Relaxed structures from a DFT study of interstitial O near the interface of Al2O3 on GaN(0001)

They can include metastable forms and reference structures, such as a clean host or a free molecule. Learned potentials proposed many of the starting structures, and made any amorphous part.

A periodic cell (Al52Ga75H4N75O80, charge -1, net moment 1 μB), relaxed in r2SCAN:
286
Lattice="11.4785 0 0 -0.4415 11.47 0 -0.3313 -0.3754 23.6772" pbc="T T T"
N 0.756 9.969 0.006
N 2.503 3.933 0.081
N 7.844 5.416 0.062
N 0.301 1.572 0.201
N 8.649 2.309 0.169
N 10.913 4.575 0.196
N 4.757 6.207 0.152
N 6.88 8.54 0.208
N 3.851 9.299 0.199
N 6.472 0.096 0.27
N 1.674 6.929 0.287
N 9.131 10.797 0.274
N 10.006 7.724 0.435
Ga 5.113 1.43 0.664
Ga 2.121 2.123 0.686
Ga 7.316 3.661 0.68
Ga 4.285 4.42 0.742
Ga 2.483 10.558 0.713
Ga 10.401 2.83 0.816
Ga 1.179 5.123 0.806
Ga 9.566 5.862 0.755
Ga 6.552 6.697 0.76
Ga 3.459 7.488 0.793
Ga 0.349 8.248 0.778
Ga 8.623 9.015 0.85
Ga 10.951 11.214 0.777
Ga 8.24 0.599 0.889
Ga 5.587 9.776 0.878
N 5.146 1.383 2.675
N 2.074 2.135 2.674
N 7.363 3.659 2.694
N 4.272 4.434 2.718
N 9.588 5.935 2.747
N 6.504 6.723 2.736
N 3.407 7.494 2.749
N 2.499 10.558 2.701
N 10.921 11.293 2.736
N 8.247 0.598 2.813
N 10.456 2.868 2.762
N 1.19 5.178 2.757
N 0.321 8.252 2.753
N 8.694 9.015 2.798
N 5.598 9.794 2.807
Ga 3.394 0.87 3.336
Ga 5.602 3.157 3.332
Ga 6.458 0.125 3.387
Ga 0.326 1.611 3.364
Ga 8.678 2.402 3.385
Ga 2.518 3.905 3.36
Ga 10.907 4.662 3.381
Ga 7.812 5.433 3.352
Ga 4.734 6.214 3.353
Ga 1.641 6.965 3.373
Ga 10.031 7.724 3.375
Ga 6.922 8.503 3.399
Ga 3.816 9.288 3.373
Ga 0.761 10.034 3.387
Ga 9.154 10.804 3.4
N 6.481 0.13 5.338
N 3.392 0.879 5.308
N 0.321 1.629 5.329
N 8.703 2.409 5.345
N 5.61 3.171 5.303
N 2.513 3.924 5.328
N 10.911 4.684 5.344
N 7.819 5.46 5.316
N 4.729 6.236 5.316
N 1.634 6.981 5.335
N 10.033 7.747 5.337
N 3.828 9.299 5.331
N 0.754 10.043 5.342
N 6.937 8.535 5.35
N 9.156 10.821 5.354
Ga 4.285 4.448 5.93
Ga 6.501 6.742 5.945
Ga 3.399 7.51 5.949
Ga 8.256 0.622 5.969
Ga 5.151 1.398 5.955
Ga 2.076 2.144 5.98
Ga 10.477 2.901 5.978
Ga 7.373 3.682 5.956
Ga 1.194 5.202 5.98
Ga 9.583 5.964 5.961
Ga 0.318 8.26 5.978
Ga 8.717 9.032 5.971
Ga 5.599 9.815 5.957
Ga 2.511 10.574 5.973
Ga 10.923 11.324 5.992
N 8.264 0.628 7.925
N 5.146 1.413 7.905
N 2.072 2.159 7.95
N 10.491 2.908 7.945
N 7.386 3.696 7.913
N 4.288 4.471 7.881
N 9.582 5.976 7.917
N 6.513 6.776 7.895
N 3.397 7.531 7.903
N 0.325 8.269 7.938
N 8.739 9.05 7.924
N 5.601 9.845 7.909
N 2.504 10.588 7.927
N 1.19 5.217 7.958
N -0.539 11.33 7.951
Ga 5.607 3.194 8.517
Ga 2.545 3.944 8.548
Ga 4.742 6.264 8.491
Ga 6.948 8.583 8.511
Ga 3.835 9.323 8.54
Ga 6.481 0.167 8.565
Ga 3.4 0.887 8.589
Ga 0.32 1.628 8.628
Ga 8.712 2.41 8.55
Ga 10.883 4.705 8.577
Ga 7.813 5.49 8.551
Ga 1.651 7.01 8.577
Ga 10.042 7.749 8.571
Ga 0.765 10.04 8.615
Ga 9.169 10.843 8.574
N 4.758 6.301 10.416
N 6.961 8.656 10.442
N 6.458 0.241 10.517
N 3.385 0.892 10.549
N 8.722 2.427 10.494
N 5.609 3.229 10.45
N 2.578 3.957 10.514
N 7.785 5.513 10.513
N 10.049 7.734 10.522
N 3.83 9.351 10.48
N 9.198 10.874 10.519
N 0.32 1.612 10.627
N 10.857 4.717 10.558
N 1.677 6.995 10.566
N 0.779 9.991 10.582
Ga 1.199 5.19 11.035
Ga 7.377 3.698 11.053
Ga 4.359 4.54 11.081
Ga 6.487 6.858 11.068
Ga 3.468 7.569 11.092
Ga 8.754 9.096 11.064
Ga 5.601 9.914 11.075
Ga 8.257 0.643 11.194
Ga 5.114 1.508 11.201
Ga 2.104 2.182 11.174
Ga 10.455 2.907 11.161
Ga 9.514 6.004 11.235
Ga 0.319 8.207 11.249
Ga 2.517 10.578 11.226
Ga -0.529 11.25 11.299
H 8.281 0.567 12.727
O 6.556 7.419 12.822
O 7.33 3.373 12.882
O 4.787 4.8 12.915
O 1.056 5.011 12.879
O 3.866 7.531 12.895
O 9.069 8.993 12.892
O 5.281 10.046 12.882
O 4.723 2.003 12.984
O 1.867 2.415 13.008
O 10.412 3.014 13.109
O 9.001 6.157 13.079
O 0.218 7.838 13.144
O -0.257 10.727 13.103
O 2.532 10.806 13.099
Al 8.113 7.721 13.629
Al 5.638 3.351 13.78
Al 0.577 3.509 13.78
Al 5.266 8.441 13.813
Al 8.735 2.948 13.94
Al 4.05 6.089 13.916
Al 0.848 6.389 13.975
Al 10.568 9.227 14.045
Al 4.127 10.971 14.004
Al 1.13 11.098 14.336
Al 2.973 2.373 14.439
O 8.704 1.366 14.759
Al 9.36 5.765 14.8
O 2.456 6.19 14.759
O 6.958 8.684 14.82
O -0.304 5.38 14.948
O 5.615 0.543 15
O 4.199 3.609 15.019
O 5.111 6.882 15.045
O 9.625 7.659 15.007
O 4.279 9.481 15.009
O 3.161 0.705 15.155
O 0.477 0.761 15.241
O 6.749 3.062 15.238
O 9.029 4.09 15.212
O 0.657 9.557 15.222
O 9.43 10.285 15.217
O 1.46 3.113 15.305
Al 10.192 0.544 15.418
Al 7.081 1.254 15.613
O 7.604 6.02 15.657
Al 7.903 9.748 15.911
Al 6.513 7.367 16.109
Al 7.531 4.315 16.368
Al 4.578 0.9 16.513
Al 2.496 6.546 16.502
O 7.286 11.198 16.581
Al 0.689 2.082 16.653
Al 4.109 9.236 16.714
O 10.369 1.614 16.81
Al 4.405 3.991 16.764
Al -0.18 5.309 16.781
O 0.785 6.771 16.825
Al 9.556 7.774 16.799
O 2.675 8.252 16.825
Al 0.936 8.942 16.882
O 7.944 8.371 17.043
O 6.205 1.546 17.212
O 9.762 6.103 17.236
O 3.836 2.395 17.274
O 5.364 8.075 17.329
O 5.982 4.567 17.424
O 3.264 5.249 17.408
O 0.121 3.725 17.484
O 10.681 8.893 17.48
O 4.087 10.842 17.463
O 8.625 3.985 17.814
Al 9.584 2.568 18.046
Al 7.183 0.465 18.111
O 1.551 1.477 18.148
O 1.611 9.944 18.292
O 8.524 1.31 18.767
Al 9.181 5.557 18.921
Al 3.268 2.324 18.956
Al 5.113 7.714 19.048
Al 1.521 -0.026 19.18
Al 10.222 9.369 19.184
O -0.662 11.104 19.21
Al 5.953 4.66 19.314
O 3.832 8.916 19.319
O 8.624 10.216 19.295
O 5.935 10.922 19.281
Al 0.366 3.589 19.384
O 2.175 3.734 19.378
O 10.961 5.191 19.429
Al 2.998 5.359 19.398
O 4.707 6.045 19.45
O 1.844 6.748 19.407
Al 4.153 10.739 19.385
O 10.615 2.311 19.479
Al 2.06 8.589 19.536
O 3.419 0.622 19.593
O 9.683 7.327 19.629
Al 9.88 0.59 19.689
O 4.817 3.274 19.664
O 7.606 5.263 19.769
O 0.266 8.674 19.84
O 6.496 8.19 19.927
Al 7.094 9.782 19.901
Al 0.077 6.828 19.996
O 1.139 11.109 21.066
O 0.5 3.622 21.333
O 3.074 5.122 21.317
O 3.999 10.622 21.341
O 9.301 0.575 21.408
O 6.509 1.751 21.413
O 2.131 8.649 21.361
Al 5.196 2.872 21.54
O 5.871 4.699 21.494
Al 9.577 7.376 21.513
O 9.937 9.283 21.531
Al 3.109 0.409 21.644
O 3.36 2.262 21.55
O 8.798 3.415 21.565
Al 7.803 5.154 21.694
O 9.609 5.605 21.692
O 4.808 7.638 21.739
Al 0.412 9.199 21.71
O 7.151 9.85 21.673
O 7.841 7.067 21.84
O -0.081 7.293 21.755
Al 8.131 1.87 21.949
Al 2.213 3.634 21.86
Al 6.539 8.168 21.933
Al 10.393 4.108 22.003
Al 4.545 5.857 21.957
Al 3.663 9.005 22.023
Al 8.753 10.427 22.124
H 6.184 -0.305 22.925
H -0.057 1.172 22.857
H 1.239 6.606 22.944
N 3.049 0.447 23.646
N 5.223 2.815 23.669

A periodic cell (Al52Ga75H4N75O80, charge -1, net moment 1 μB), relaxed in r2SCAN:
286
Lattice="11.4785 0 0 -0.4415 11.47 0 -0.3313 -0.3754 23.6772" pbc="T T T"
N 7.852 5.431 0.049
N 0.744 9.923 0.002
N 8.714 2.342 0.132
N 2.535 3.943 0.09
N 0.332 1.563 0.189
N 10.956 4.605 0.168
N 4.74 6.231 0.173
N 6.887 8.54 0.215
N 3.854 9.325 0.195
N 6.499 0.115 0.261
N 1.667 6.953 0.306
N 10.01 7.711 0.29
N 9.132 10.773 0.295
Ga 5.133 1.44 0.668
Ga 2.14 2.127 0.688
Ga 7.353 3.669 0.666
Ga 2.47 10.568 0.694
Ga 10.462 2.852 0.795
Ga 4.311 4.431 0.759
Ga 1.211 5.138 0.822
Ga 9.586 5.887 0.776
Ga 6.545 6.703 0.774
Ga 3.45 7.52 0.814
Ga 10.956 11.205 0.763
Ga 8.275 0.613 0.871
Ga 0.291 8.226 0.857
Ga 8.663 8.962 0.878
Ga 5.601 9.79 0.877
N 5.164 1.392 2.671
N 2.092 2.144 2.672
N 10.484 2.879 2.745
N 7.387 3.662 2.68
N 4.293 4.441 2.725
N 6.518 6.726 2.743
N 2.504 10.568 2.69
N 10.937 11.296 2.727
N 8.268 0.614 2.796
N 1.211 5.187 2.767
N 9.605 5.93 2.756
N 3.417 7.508 2.763
N 0.329 8.253 2.795
N 8.705 9.012 2.816
N 5.611 9.805 2.805
Ga 3.409 0.875 3.331
Ga 5.627 3.163 3.332
Ga 6.481 0.135 3.381
Ga 0.343 1.613 3.358
Ga 8.707 2.412 3.377
Ga 2.537 3.91 3.366
Ga 10.925 4.667 3.39
Ga 7.831 5.435 3.356
Ga 4.747 6.225 3.361
Ga 1.656 6.973 3.397
Ga 10.035 7.72 3.393
Ga 6.935 8.512 3.406
Ga 3.827 9.306 3.374
Ga 0.773 10.042 3.397
Ga 9.169 10.805 3.393
N 6.502 0.137 5.331
N 3.409 0.885 5.302
N 0.338 1.634 5.324
N 8.726 2.416 5.336
N 5.631 3.178 5.3
N 2.53 3.929 5.33
N 7.836 5.465 5.317
N 4.745 6.244 5.319
N 3.843 9.31 5.331
N 0.77 10.052 5.349
N 9.174 10.827 5.349
N 10.931 4.689 5.351
N 1.652 6.986 5.352
N 10.047 7.749 5.35
N 6.95 8.54 5.355
Ga 4.303 4.454 5.929
Ga 6.519 6.746 5.95
Ga 8.277 0.628 5.963
Ga 5.168 1.403 5.95
Ga 2.092 2.149 5.977
Ga 10.498 2.905 5.982
Ga 7.395 3.688 5.954
Ga 1.213 5.206 5.991
Ga 9.599 5.967 5.969
Ga 3.417 7.52 5.956
Ga 0.331 8.268 5.986
Ga 8.733 9.038 5.973
Ga 5.615 9.822 5.957
Ga 2.526 10.584 5.978
Ga 10.938 11.332 5.996
N 8.285 0.632 7.917
N 5.162 1.419 7.899
N 2.088 2.166 7.942
N 10.511 2.912 7.948
N 7.408 3.703 7.907
N 4.304 4.478 7.876
N 9.601 5.982 7.922
N 6.534 6.777 7.896
N 3.418 7.541 7.908
N 0.339 8.278 7.945
N 8.758 9.053 7.926
N 5.62 9.846 7.907
N 2.523 10.598 7.93
N 1.209 5.223 7.967
N -0.522 11.339 7.955
Ga 8.729 2.414 8.546
Ga 5.627 3.203 8.505
Ga 4.762 6.268 8.491
Ga 6.969 8.583 8.511
Ga 3.853 9.333 8.543
Ga 6.501 0.17 8.55
Ga 3.413 0.901 8.594
Ga 0.343 1.636 8.637
Ga 2.563 3.944 8.55
Ga 10.898 4.711 8.583
Ga 7.835 5.494 8.559
Ga 1.669 7.022 8.577
Ga 10.059 7.752 8.585
Ga 0.784 10.049 8.618
Ga 9.186 10.845 8.575
N 5.63 3.241 10.429
N 4.78 6.305 10.414
N 6.986 8.649 10.442
N 6.482 0.233 10.495
N 8.735 2.429 10.487
N 2.596 3.958 10.515
N 7.812 5.516 10.521
N 10.068 7.732 10.54
N 3.847 9.363 10.485
N 9.214 10.869 10.52
N 3.394 0.914 10.551
N 0.345 1.623 10.637
N 10.873 4.723 10.559
N 1.694 7.012 10.562
N 0.801 10.003 10.585
Ga 7.39 3.703 11.05
Ga 1.22 5.202 11.011
Ga 4.375 4.542 11.073
Ga 6.511 6.854 11.075
Ga 3.487 7.572 11.085
Ga 8.772 9.093 11.086
Ga 5.631 9.908 11.054
Ga 8.273 0.644 11.18
Ga 5.149 1.509 11.17
Ga 2.121 2.202 11.229
Ga 10.468 2.911 11.151
Ga 2.536 10.602 11.223
Ga 9.532 6.002 11.277
Ga 0.336 8.222 11.255
Ga -0.516 11.261 11.292
H 8.291 0.569 12.711
O 1.095 5.051 12.845
O 6.603 7.396 12.831
O 4.821 1.95 12.936
O 7.322 3.395 12.878
O 4.767 4.785 12.912
O 3.893 7.515 12.882
O 9.09 8.974 12.913
O 5.348 10.004 12.871
O 1.829 2.477 13.07
O 10.382 3.026 13.086
O 9.04 6.132 13.131
O -0.246 10.749 13.088
O 2.57 10.875 13.108
O 0.235 7.877 13.166
Al 8.16 7.687 13.667
Al 5.608 3.328 13.751
Al 0.487 3.624 13.803
Al 5.309 8.388 13.805
Al 8.718 2.938 13.905
Al 4.029 6.077 13.918
Al 4.192 10.906 13.937
Al 0.839 6.403 13.953
Al 10.581 9.241 14.065
Al 1.128 11.205 14.304
Al 2.815 2.457 14.573
O 8.636 1.351 14.727
O -0.296 5.255 14.83
O 2.433 6.231 14.76
O 6.976 8.643 14.848
Al 9.343 5.751 14.914
O 5.521 0.512 15.014
O 4.122 3.629 15.006
O 5.106 6.862 15.039
O 4.266 9.432 14.963
O 9.653 7.637 15.084
O 0.384 0.833 15.17
O 6.668 3.026 15.232
O 9.002 4.028 15.22
O 0.703 9.689 15.208
O 9.432 10.27 15.204
O 3.011 0.81 15.257
Al 10.114 0.529 15.374
O 1.328 3.199 15.381
Al 7.019 1.209 15.589
O 7.549 5.96 15.634
Al 7.957 9.665 15.951
Al 6.513 7.33 16.116
Al 7.493 4.257 16.332
Al 4.499 0.897 16.518
Al 2.42 6.548 16.512
Al 0.58 2.011 16.636
Al -0.169 5.087 16.648
O 7.273 11.136 16.559
Al 4.373 4.024 16.735
Al 4.069 9.199 16.661
O 10.276 1.489 16.837
O 2.559 8.283 16.823
O 0.754 6.498 16.888
Al 0.972 9.227 16.88
O 9.737 5.865 16.992
Al 9.638 7.636 16.994
O 7.982 8.279 17.07
O 6.176 1.495 17.203
O 3.833 2.435 17.312
O 5.325 8.068 17.31
O 5.959 4.577 17.386
O 3.281 5.295 17.394
O 10.763 8.933 17.387
O 4.032 10.8 17.419
O -0.059 3.576 17.532
O 8.538 3.884 17.835
Al 7.174 0.423 18.084
O 1.399 1.476 18.139
Al 9.575 2.511 18.061
O 1.607 10.029 18.384
O 8.513 1.244 18.802
Al 9.156 5.442 18.801
Al 5.065 7.727 19.03
Al 3.477 2.42 19.056
O 9.745 7.273 19.064
Al 10.222 9.315 19.083
Al 1.467 0.068 19.237
Al 5.961 4.705 19.228
O -0.683 11.036 19.194
O 2.231 3.744 19.31
O 3.772 8.902 19.334
O 8.62 10.126 19.301
Al 4.112 10.734 19.332
O 5.913 10.881 19.251
Al 0.417 3.523 19.385
Al 2.965 5.41 19.37
O 4.692 6.053 19.426
O 1.784 6.766 19.393
O 3.519 0.708 19.525
O 10.641 2.198 19.535
O 10.875 5.07 19.468
Al 1.99 8.6 19.555
Al 9.831 0.436 19.692
O 4.947 3.31 19.696
O 7.592 5.253 19.757
Al -0.052 6.781 19.849
O 6.44 8.173 19.928
O 0.19 8.651 19.88
Al 7.067 9.747 19.895
O 1.576 0.009 21.03
O 9.36 3.031 21.281
O 0.62 3.635 21.294
O 3.064 5.167 21.3
O 3.961 10.653 21.312
O 9.319 0.405 21.409
O 6.681 1.937 21.41
O 2.052 8.715 21.382
O 3.474 2.341 21.528
Al 3.144 0.503 21.633
Al 5.295 2.951 21.59
O 5.849 4.806 21.554
Al 7.64 5.362 21.672
O 9.44 5.466 21.703
O -0.117 7.058 21.652
O 4.757 7.679 21.749
O 9.901 9.089 21.65
O 7.11 9.85 21.668
O 7.823 7.132 21.797
Al 0.296 8.927 21.77
Al 8.298 1.802 21.922
Al 2.286 3.662 21.884
Al 6.493 8.193 21.947
Al 10.539 4.151 21.962
Al 4.493 5.914 21.986
Al 3.614 9.053 22.018
Al 9.606 7.238 22.087
Al 8.746 10.295 22.155
H 0.001 1.152 22.842
H 6.209 -0.305 22.918
H 1.244 6.599 22.963
N 3.073 0.469 23.638
N 5.257 2.83 23.67

A periodic cell (Al52Ga75H4N75O80, charge +1, net moment 1 μB), relaxed in r2SCAN:
286
Lattice="11.4785 0 0 -0.4415 11.47 0 -0.3313 -0.3754 23.6772" pbc="T T T"
N 0.8 10.074 0.021
N 2.508 4.01 0.061
N 10.913 4.793 0.11
N 6.553 0.192 0.215
N 0.361 1.674 0.165
N 4.764 6.269 0.179
N 1.684 7.06 0.239
N 6.974 8.537 0.151
N 3.917 9.368 0.176
O 7.831 5.483 0.26
N 10.028 7.8 0.295
N 9.174 10.872 0.26
Ga 7.363 3.573 0.424
Ga 5.161 1.499 0.664
Ga 2.169 2.194 0.693
Ga 10.499 2.991 0.737
Ga 2.551 10.63 0.73
Ga 8.329 0.732 0.815
Ga 4.285 4.482 0.751
Ga 1.207 5.246 0.791
Ga 3.475 7.587 0.819
Ga 0.341 8.354 0.827
Ga 5.675 9.848 0.819
Ga 10.982 11.331 0.785
Ga 9.599 5.996 0.876
Ga 6.505 6.794 0.856
Ga 8.692 9.084 0.891
N 7.764 3.34 2.244
N 8.343 0.633 2.746
N 5.186 1.498 2.654
N 2.149 2.211 2.661
N 10.638 2.956 2.689
N 4.159 4.569 2.7
N 1.167 5.302 2.729
N 2.546 10.638 2.693
N 10.977 11.369 2.726
N 9.581 6.023 2.798
N 6.487 6.897 2.779
N 3.421 7.601 2.752
N 0.348 8.342 2.758
N 8.73 9.08 2.809
N 5.644 9.925 2.751
N 7 4.124 3.019
Ga 3.443 0.939 3.341
Ga 6.531 0.255 3.357
Ga 0.426 1.673 3.359
Ga 8.94 2.36 3.353
Ga 5.376 3.267 3.41
Ga 2.455 4.008 3.364
Ga 10.92 4.747 3.407
Ga 4.725 6.31 3.381
Ga 1.663 7.063 3.395
Ga 10.073 7.821 3.416
Ga 6.941 8.664 3.432
Ga 3.875 9.389 3.371
Ga 0.812 10.116 3.399
Ga 9.217 10.853 3.4
Ga 7.829 5.727 3.537
N 6.519 0.225 5.305
N 3.421 0.952 5.298
N 0.351 1.704 5.314
N 8.746 2.501 5.279
N 5.582 3.248 5.34
N 2.513 4.006 5.321
N 4.75 6.317 5.327
N 1.659 7.061 5.341
N 3.869 9.383 5.32
N 0.788 10.122 5.339
N 9.191 10.901 5.343
N 10.929 4.771 5.351
N 7.853 5.612 5.438
N 10.068 7.836 5.356
N 6.961 8.637 5.365
Ga 7.389 3.775 5.903
Ga -0.083 -0.07 5.997
Ga 8.291 0.708 5.955
Ga 5.175 1.462 5.971
Ga 2.103 2.218 5.981
Ga 10.513 2.981 5.984
Ga 4.277 4.54 5.963
Ga 1.212 5.284 6.002
Ga 9.631 6.063 6.024
Ga 6.5 6.861 6.008
Ga 3.422 7.598 5.96
Ga 0.35 8.346 5.999
Ga 8.746 9.119 5.994
Ga 5.629 9.916 5.968
Ga 2.543 10.649 5.978
N -0.074 -0.081 7.946
N 8.294 0.691 7.902
N 5.171 1.465 7.906
N 2.095 2.216 7.934
N 10.519 2.968 7.935
N 7.41 3.756 7.869
N 4.301 4.538 7.891
N 6.525 6.848 7.933
N 3.419 7.598 7.904
N 0.347 8.332 7.946
N 8.764 9.111 7.935
N 5.63 9.909 7.91
N 2.531 10.647 7.922
N 1.214 5.279 7.966
N 9.617 6.044 7.953
Ga 8.731 2.476 8.529
Ga 5.635 3.255 8.496
Ga 7.836 5.544 8.548
Ga 4.754 6.326 8.509
Ga 6.976 8.648 8.532
Ga 3.862 9.386 8.545
Ga 6.515 0.226 8.56
Ga 3.419 0.947 8.587
Ga 0.348 1.682 8.627
Ga 2.564 3.992 8.552
Ga 10.907 4.762 8.592
Ga 1.674 7.076 8.583
Ga 10.068 7.814 8.603
Ga 0.791 10.102 8.617
Ga 9.194 10.903 8.58
N 5.632 3.268 10.422
N 4.774 6.336 10.423
N 6.494 0.265 10.504
N 3.398 0.937 10.535
N 8.741 2.471 10.463
N 2.6 3.983 10.506
N 7.812 5.546 10.51
N 10.071 7.773 10.548
N 6.99 8.684 10.457
N 3.856 9.391 10.482
N 9.217 10.906 10.525
N 0.346 1.647 10.618
N 10.88 4.755 10.558
N 1.698 7.044 10.562
N 0.802 10.034 10.576
Ga 7.393 3.734 11.039
Ga 1.229 5.229 10.999
Ga 10.476 2.938 11.131
Ga 4.377 4.568 11.065
Ga 6.511 6.881 11.063
Ga 3.487 7.605 11.092
Ga 8.774 9.13 11.094
Ga 5.636 9.939 11.061
Ga 8.284 0.693 11.171
Ga 5.147 1.533 11.157
Ga 2.122 2.222 11.197
Ga 2.539 10.626 11.202
Ga 9.535 6.032 11.259
Ga 0.342 8.253 11.252
Ga -0.51 11.285 11.296
H 8.332 0.663 12.706
O 1.128 5.028 12.827
O 6.582 7.385 12.83
O 4.788 1.928 12.933
O 7.319 3.365 12.857
O 4.782 4.782 12.907
O 3.88 7.518 12.891
O 9.075 8.976 12.921
O 5.347 10.002 12.875
O 1.826 2.446 13.038
O 10.402 2.998 13.065
O 9.035 6.139 13.114
O -0.247 10.713 13.091
O 2.562 10.841 13.085
O 0.236 7.861 13.157
Al 8.143 7.676 13.646
Al 5.605 3.302 13.718
Al 0.513 3.593 13.774
Al 5.3 8.387 13.798
Al 8.733 2.882 13.856
Al 4.036 6.071 13.906
Al 0.857 6.383 13.917
Al 4.173 10.895 13.924
Al 10.576 9.2 14.058
Al 1.141 11.141 14.292
Al 2.838 2.39 14.508
O 8.666 1.327 14.759
O -0.278 5.231 14.794
O 2.437 6.196 14.756
O 6.971 8.619 14.845
Al 9.355 5.73 14.877
O 5.534 0.465 15.004
O 4.109 3.584 14.961
O 4.252 9.42 14.962
O 8.983 4.011 15.144
O 5.086 6.855 15.06
O 9.669 7.621 15.077
O 3.039 0.744 15.218
O 0.425 0.788 15.165
O 6.652 2.959 15.196
O 0.733 9.633 15.223
O 9.454 10.235 15.221
Al 10.155 0.489 15.362
O 1.354 3.154 15.36
Al 7.025 1.166 15.579
O 7.545 5.94 15.632
Al 7.964 9.637 15.933
Al 6.513 7.313 16.108
Al 7.468 4.209 16.228
Al 4.501 0.832 16.485
Al 2.432 6.481 16.502
O 7.247 11.084 16.549
Al 0.63 1.959 16.625
Al -0.129 5.029 16.587
Al 4.083 9.151 16.648
Al 4.315 3.947 16.675
O 2.598 8.206 16.848
O 10.344 1.388 16.862
O 9.759 5.818 16.909
O 0.766 6.45 16.915
Al 1.006 9.117 16.875
Al 9.646 7.609 16.967
O 7.992 8.261 17.065
O 6.143 1.438 17.2
O 3.806 2.361 17.26
O 5.903 4.512 17.273
O 5.348 8.058 17.343
O 3.234 5.195 17.407
O 10.802 8.881 17.41
O -0.038 3.528 17.497
O 3.986 10.745 17.453
O 8.508 3.805 17.722
Al 9.564 2.448 18.001
Al 7.136 0.356 18.065
O 1.522 1.405 18.134
O 1.579 9.853 18.469
Al 9.094 5.364 18.585
O 8.483 1.185 18.744
Al 3.238 2.299 18.927
O 9.706 7.21 18.969
Al 5.849 4.636 19.051
Al 5.085 7.675 19.051
Al 10.281 9.278 19.081
Al 1.54 -0.036 19.205
O 5.916 10.774 19.249
O 2.113 3.679 19.349
O 8.69 10.095 19.316
Al 4.096 10.645 19.348
O -0.618 10.998 19.27
Al 0.29 3.464 19.378
O 10.689 4.952 19.43
Al 2.935 5.307 19.363
O 4.659 6.006 19.39
O 3.76 8.802 19.429
O 10.542 2.19 19.505
O 7.498 5.244 19.526
O 1.685 6.627 19.466
Al 9.865 0.463 19.616
O 3.4 0.596 19.59
O 4.792 3.304 19.638
Al 1.954 8.433 19.639
Al -0.19 6.658 19.789
Al 7.127 9.659 19.848
O 6.517 8.059 19.939
O 0.122 8.493 20.058
O 1.578 -0.293 21.128
O 9.327 0.578 21.339
O 6.737 2.13 21.292
O 0.516 3.634 21.309
O 3.087 5.114 21.3
Al 7.609 5.146 21.309
O 3.983 10.62 21.317
O 3.389 2.283 21.516
Al 5.218 2.956 21.484
O 8.918 3.914 21.531
O 10.784 6.317 21.538
O 2.044 8.638 21.462
O 5.873 4.797 21.562
O 7.261 9.719 21.624
Al 3.166 0.454 21.66
O 4.836 7.633 21.742
O 10.026 9.219 21.733
Al 0.479 9.57 21.749
Al 8.385 2.102 21.759
Al 2.225 3.64 21.848
O 8.008 6.837 21.752
Al 10.59 4.537 21.902
Al 6.631 8.044 21.888
Al 4.505 5.891 21.993
Al 3.669 9 21.996
Al 9.624 7.496 22.146
Al 8.78 10.453 22.12
H 0.018 1.266 22.821
H 6.24 -0.213 22.87
H 1.356 6.719 22.895
N 3.103 0.515 23.637
N 8.5 2.03 23.617
N 5.22 2.886 23.575
